{"compound": "Ga₂AlP₂Sb", "space_group": "Imm2", "system": "(100)-oriented surface, 8.0-Å-thick slab", "method": "r2SCAN+SOC", "calculated lowest direct band-gap energy E_dir [eV]": 1.548}